DFT results

DFT-r2SCAN run on K2Zn2AlAs3 (space group No. 6) finished: ΔEf = -0.62 eV/atom
DFT-r2SCAN run on K2Li3InO4 (space group No. 2) finished: ΔEf = -1.78 eV/atom
DFT-r2SCAN run on YRhGeH2 (space group No. 194) finished: ΔEf = -0.74 eV/atom
DFT-HSE06 run on fluorite calcium fluoride finished: ΔEf = -4.08 eV/atom; vs expt.: formation enthalpy -1215 kJ/mol (298.15 K)
DFT-r2SCAN run on Rb3(SeO4)F (space group No. 215) finished: ΔEf = -1.82 eV/atom
DFT-r2SCAN run on SnMoO4 (space group No. 198) finished: ΔEf = -1.89 eV/atom
DFT-PBEsol run on Na4Mg5Se5Cl4 (space group No. 31) finished: ΔEf = -1.46 eV/atom
DFT-r2SCAN run on Hf2SiO6 (space group Imm2) finished: ΔEf = -3.28 eV/atom
DFT-PBE run on Sc3H2CO (space group No. 160) finished: ΔEf = -1.34 eV/atom
r²SCAN+rVV10 run on PbMoO4 (lead molybdate) (space group No. 125) finished: ΔEf = -1.96 eV/atom; vs expt.: PbMoO4 (wulfenite, I41/a): formation enthalpy -1051.9 kJ/mol (298.15 K)
r²SCAN+rVV10 run on RbH2I2Br (space group No. 44) finished: ΔEf = -0.66 eV/atom
DFT-r2SCAN run on NaI2O4F3 (space group No. 12) finished: ΔEf = -1.12 eV/atom
DFT-HSE06 run on CuGe2P3 (space group Imm2) finished: ΔEf = -0.13 eV/atom
r²SCAN+rVV10 run on Na2BaPb (space group No. 59) finished: ΔEf = -0.41 eV/atom
DFT-r2SCAN run on WC-type tantalum arsenide finished: ΔEf = -0.64 eV/atom
r²SCAN+rVV10 run on Cs2TeCl (space group C2/m) finished: ΔEf = -1.63 eV/atom